Simulation summary

| formula | space group | case | functional | result |
|---|---|---|---|---|
| Li₃Tl₂Br₅ | No. 12 | +0.5% biaxial strain in the (001) plane | r2SCAN | energy relative to the unstrained cell 0.161 meV/atom; mean in-plane stress, positive in tension 0.186 GPa |
| Cd₃PBrI₂ | No. 6 | +1.5% uniaxial strain along [010], other dimensions held | r2SCAN | energy relative to the unstrained cell 1.106 meV/atom; uniaxial stress, positive in tension 0.660 GPa |